Simulation summary

crystal, symmetry, case, theory, result
IrO2, P42/mnm, -, DFT-LDA, electronic density of states near the Fermi level (within about 0.4 eV) 0.467 states/eV per atom
Hf2ZrVN4, Cmmm, -, GGA-PBE, electronic density of states near the Fermi level (within about 0.4 eV) 0.382 states/eV per atom; degree of spin polarisation around EF 9.46 %; largest on-site spin moment 1.246 μ_B
Ti4NbC2N3, R3m, -, r²SCAN, electronic density of states near the Fermi level (within about 0.4 eV) 0.370 states/eV per atom
Ti2Te2P, -, sheet, r2SCAN+rVV10, electronic density of states near the Fermi level (within about 0.4 eV) 0.388 states/eV per atom
TiTaSiGe, Pmm2, -, PBEsol+SOC, electronic density of states near the Fermi level (within about 0.4 eV) 0.524 states/eV per atom
CrMnO4, Cmmm, -, r²SCAN, electronic density of states near the Fermi level (within about 0.4 eV) 0.235 states/eV per atom; degree of spin polarisation around EF -93.05 %; largest on-site spin moment 2.329 μ_B
PtPdGe2, Pmn21, "(100) face, film thickness 7.3 Å", GGA-PBEsol, electronic density of states near the Fermi level (within about 0.4 eV) 0.458 states/eV per atom
YPdAl, P31m, "substitutional zinc on the palladium site (9-fold site), substituted fraction x = 1/9", AM05, electronic density of states near the Fermi level (within about 0.4 eV) 0.664 states/eV per atom
η2-AlCu, C2/m, -, GGA-PBEsol, electronic density of states near the Fermi level (within about 0.4 eV) 0.201 states/eV per atom
Sn5Ge3Si2, Cm, "substitutional aluminum on the tin site (next to 4 Sn), substituted fraction x = 1/15", r²SCAN, electronic density of states near the Fermi level (within about 0.4 eV) 0.101 states/eV per atom
HfTiSe2Te2, P3m1, -, GGA-PBE, electronic density of states near the Fermi level (within about 0.4 eV) 0.350 states/eV per atom
monoclinic Nb6C5, -, -, r²SCAN, electronic density of states near the Fermi level (within about 0.4 eV) 0.330 states/eV per atom
ScNi6C2TeS, Pm, -, DFT-LDA, electronic density of states near the Fermi level (within about 0.4 eV) 0.529 states/eV per atom
Ti5Al, P-62m, -, GGA-PBE, "electronic density of states near the Fermi level (within about 0.4 eV) 1.081 states/eV per atom; Drude ħω_p (rms average over x, y and z) 2.620 eV; in-plane Drude plasma frequency 2.495 eV; free-carrier plasma energy in the c direction 2.855 eV; ρ0λ averaged over transport directions 17.39 10⁻¹⁶ Ω m²; in-plane ρ0 × λ (⊥ c) 18.68 10⁻¹⁶ Ω m²"
RhCo2, P3m1, -, GGA-PBE, electronic density of states near the Fermi level (within about 0.4 eV) 1.124 states/eV per atom; degree of spin polarisation around EF -20.97 %; largest on-site spin moment 1.863 μ_B
PtPd2NiSi2, P-4m2, "substitutional gold on the platinum site, substituted fraction x = 1/4", BLYP, electronic density of states near the Fermi level (within about 0.4 eV) 0.451 states/eV per atom